Calculated properties

Mn2Fe3Ni2 [C2/m], (100) surface, 14.8 Å film; DFT (r2SCAN) (remark: not the ground state; doubtful); work function: 4.45 eV
NaLa2TlS4 [P2/m]; DFT (PBEsol); formation energy: -1.67 eV/atom
B19 TiAu (100) surface [Pmma], 9.2-Å-thick slab; HSE12s (remark: doubtful: the cells may be in different spin or electronic states, so their differences needn't come from the stated change); magnetic moment: 0.91 μB/atom
monoclinic Y<sub>6</sub>GaTe<sub>5</sub> [C2/m], neutral V<sub>Te</sub> defect (site 2 of 3), 36-atom cell, chemical potentials of the pure elements; DFT-LDA (remark: doubtful: it includes the strain energy of another functional's geometry); formation energy: 4.31 eV
Sr6LiMgPd6 [C2/m]; DFT (r2SCAN); transverse speed of sound in a polycrystal: 1.923 km/s; elastic Debye temperature: 216.5 K
Ga5Al3As4Sb4 [Cm]; hybrid DFT (HSE06); calculated widest gap near the Fermi level: 0.801 eV; calculated gap between filled and empty levels: 0.801 eV
In3AsSb2 [P1], Mg substituting for In (next to 3 As, 2 In and 1 Sb), 1 in 18; hybrid DFT (HSE06) (remark: doubtful); density of states within about 0.4 eV of the Fermi level: 0.285 states/eV per atom
La2RuCo3 [P63/mmc], Ir substituting for Ru, 1 in 6; hybrid DFT (HSE06); density of states within about 0.4 eV of the Fermi level: 0.564 states/eV per atom